First-principles data

1. monoclinic HfSi4C4Sn (Cm, No. 8), (001) plane strained biaxially by +3%, remaining dimensions unchanged: GAM strain energy per atom 23.05 meV per atom, mean in-plane normal stress in the tension-positive convention 8.929 GPa
2. orthorhombic iodine(V) fluoride (Cmc21, No. 36), +2% (001) biaxial strain: r2SCAN+D3(BJ) strain energy per atom -0.166 meV per atom, mean in-plane normal stress in the tension-positive convention 0.496 GPa
3. Sr2HfNiO6 (P4/mmm), -2.25% biaxial strain in the (110) plane, other dimensions held: PET-OMat-S (machine-learned potential) strain energy per atom 13.81 meV per atom, mean in-plane normal stress in the tension-positive convention -7.986 GPa
4. tetragonal MnCoFe2 (P4/mmm, No. 123), +1.5% strain along [001], no Poisson relaxation: GGA-PBEsol (remark: doubtful) strain energy per atom 2.137 meV per atom
5. rhombohedral SnGeSeTe (R3m, No. 160), +2% (10-10) biaxial strain: MACE-MPA-0 (machine-learned potential) strain energy per atom 2.922 meV per atom, mean in-plane normal stress in the tension-positive convention 0.808 GPa
6. orthorhombic In7Pb5 (Pmm2, No. 25), +2.25% (001) biaxial strain: HSE06 hybrid DFT (remark: doubtful) strain energy per atom 2.976 meV per atom
7. WZ indium(III) phosphide, -2.4% (10-10) biaxial strain: PET-OMat-S (machine-learned potential) strain energy per atom 11.08 meV per atom, mean in-plane normal stress in the tension-positive convention -2.867 GPa
8. stannite Cu2HgGeS4 (I-42m, No. 121), +2% strain along [100], no Poisson relaxation: PBEsol+SOC strain energy per atom 2.498 meV per atom, σ_uniaxial (tensile > 0) 2.043 GPa
9. orthorhombic Ba3ZrTi2O9 (Amm2, No. 38), -0.5% (001) biaxial strain: rigid-ion Morse (force field) (remark: doubtful) strain energy per atom 0.753 meV per atom, mean in-plane normal stress in the tension-positive convention -1.787 GPa
10. orthorhombic Mg3Au2Zn (Cmmm, No. 65), -2% [010] uniaxial strain: r2SCAN meta-GGA strain energy per atom 2.328 meV per atom, σ_uniaxial (tensile > 0) -1.800 GPa
11. wurtzite zinc polonide, +1% (0001) biaxial strain: BLYP strain energy per atom 1.187 meV per atom, mean in-plane normal stress in the tension-positive convention 0.640 GPa
12. triclinic CoRh3Bi4P4 (P1, No. 1), -1% (100) biaxial strain: r2SCAN meta-GGA strain energy per atom 3.271 meV per atom, mean in-plane normal stress in the tension-positive convention -2.653 GPa
13. Ag6Ge2O7 (P21), +1% uniaxial strain along [001]: GGA-PBEsol strain energy per atom 0.091 meV per atom, σ_uniaxial (tensile > 0) 0.181 GPa
14. tetragonal CoGaGe (P4/nmm, No. 129), -2.4% (001) biaxial strain: MACE-MPA-0 (machine-learned potential) strain energy per atom 11.34 meV per atom, mean in-plane normal stress in the tension-positive convention -5.529 GPa
15. orthorhombic Zr5Tl (Cmmm, No. 65), (010) plane strained biaxially by +2.4%, remaining dimensions unchanged: PET-OMAD-S (machine-learned potential) strain energy per atom 14.44 meV per atom, mean in-plane normal stress in the tension-positive convention 4.219 GPa
16. Mg3Hg4Se2Te5 (R3m), -1.6% uniaxial strain along [0001]: GGA-PBEsol strain energy per atom 1.253 meV per atom, σ_uniaxial (tensile > 0) -0.766 GPa
17. tetragonal YbNi2As2 (I4/mmm, No. 139), -1% (100) biaxial strain: r2SCAN meta-GGA strain energy per atom 2.237 meV per atom, mean in-plane normal stress in the tension-positive convention -2.294 GPa
18. LaNiRhSn2 (P4/nmm), -3% biaxial strain in the (001) plane: GGA-PBEsol strain energy per atom 17.81 meV per atom, mean in-plane normal stress in the tension-positive convention -4.735 GPa
19. trigonal HfZr2Se6 (P-31c, No. 163), +1% (0001) biaxial strain: rev-vdW-DF2 strain energy per atom 1.932 meV per atom, mean in-plane normal stress in the tension-positive convention 1.269 GPa
20. L12 TiPt3, +1% [001] uniaxial strain: MEAM (force field) strain energy per atom 0.778 meV per atom, σ_uniaxial (tensile > 0) 1.647 GPa
21. trigonal In3Ag2Co2Sb3 (P3m1, No. 156), -3.6% [1-100] uniaxial strain: HSE06 hybrid DFT (remark: doubtful) strain energy per atom 4.398 meV per atom
22. Ti2Sn3S5Se5 (Cm), +3% biaxial strain in the (001) plane: r2SCAN+D3(BJ) strain energy per atom 17.39 meV per atom, mean in-plane normal stress in the tension-positive convention 3.897 GPa
23. tetragonal BaSr2Ti3O9 (P4/mmm, No. 123), +3% (100) biaxial strain: GGA-PBEsol strain energy per atom 22.38 meV per atom, mean in-plane normal stress in the tension-positive convention 9.610 GPa
24. trigonal Ti2W7 (P-3m1, No. 164), +3.6% strain along [1-100], no Poisson relaxation: MACE-MPA-0 (machine-learned potential) strain energy per atom 26.05 meV per atom, σ_uniaxial (tensile > 0) 13.65 GPa